According to rev-vdW-DF2, the band of the C-O stretch of CO bonded to Ru (the lower in wavenumber of 2 such; one mode per cell) at the reacting site before the step O-Ru(C5H5)(CO)2* + H2O → O-Ru(OH)(CO)2* + CpH (earlier: RuCpEt(CO)2 binds at O-H and loses Et as C2H6) on (101)-oriented alpha-cristobalite SiO2 with 4.9 Q3 Si-OH surface sites per nm² (cell area 1.6 nm²) (remark: not checked against measurements) has an infrared intensity I_⊥ (per cell, field perpendicular to the surface plane) of 56 km/mol.